First-principles data

1. GaAs, Si-Zn pair (Si(As)–Zn(Ga)), charge -1, spin 1/2, about C3v symmetry, nucleus: As with 4 Ga at 2.45 to 2.46 Å, 8.05 Å from the atom with the most spin, mean of 3 alike: HSE06 hybrid DFT C_Q(⁷⁵As) -3.05 MHz, electric field gradient asymmetry parameter 0.25, Voronoi spin population of the atom 0.012 electrons, PAW-sphere p spin population of the atom 0.007 electrons
2. wurtzite GaN (P63mc), As on N's site next to Zn on Ga's site, charge 0, spin 1/2, about Cs symmetry, nucleus: As with 3 Ga at 2.28 to 2.29 Å and 1 Zn at 2.37 Å, part of the defect and with the most spin: HSE06 hybrid DFT C_Q(⁷⁵As) 221 MHz, electric field gradient asymmetry parameter 0.02, Voronoi spin population of the atom 0.474 electrons, spin-up minus spin-down s occupation in the atom's PAW sphere 0.009 electrons, PAW-sphere p spin population of the atom 0.286 electrons